Calculated properties

Q: What does r²SCAN give for K2NaH2F (space group Cm)?
A: The static k value is 20.0.

Q: What does r²SCAN give for Sb₆WO₁₂ (space group R-3, #148)?
A: The static k value is 15.8.

Q: What does GGA-PBEsol give for Cu₂Al₂SeSTe₂ (space group C2, #5) (uniaxial ε_[010] = +3%, ε_⊥ = 0) (remark: doubtful)?
A: The static k value is 11.4.

Q: What does GGA-PBEsol give for CsKTe (space group F-43m)?
A: The static k value is 6.5.